DFT results

With DFT (r2SCAN), we obtain for Cd7HgSe7Te (P3m1) (remark: doubtful: the gap is so narrow that the bands may be inverted) a directionally averaged hole effective mass (harmonic mean) of 0.286 mₑ.
With vdW-DF-C09, we obtain for cubic perovskite barium zirconium oxide (-3% isotropic strain within the (110) plane) a directionally averaged hole effective mass (harmonic mean) of 1.176 mₑ, an E_strain of 29.32 meV per atom and a mean in-plane stress σ∥ (positive = tensile) of -11.25 GPa.
Calculations on GaAl3SbAs3 (P3m1) with DFT (r2SCAN) yield a directionally averaged hole effective mass (harmonic mean) of 0.242 mₑ.
With r2SCAN+D3(BJ), we obtain for C2Cl4N3P (Cmcm) a directionally averaged hole effective mass (harmonic mean) of 1.807 mₑ.
Calculations on a two-dimensional (2D) nanosheet of Sb2SeS2 (+3% equibiaxial in-plane strain) with PBEsol+D3(BJ) yield a directionally averaged hole effective mass (harmonic mean) of 0.742 mₑ.
Calculations on Li5PO (P4/mmm) with MS2 yield a directionally averaged hole effective mass (harmonic mean) of 0.412 mₑ.
With DFT (r2SCAN), we obtain for ZnGa3AsTe4 (P1) (on the lattice of ZnIn3AsTe4) a directionally averaged hole effective mass (harmonic mean) of 0.254 mₑ.
With optB88-vdW, we obtain for carbon diselenide (P4_2/mnm) (at a pressure of 1.5 GPa) (remark: doubtful) a directionally averaged hole effective mass (harmonic mean) of 0.646 mₑ.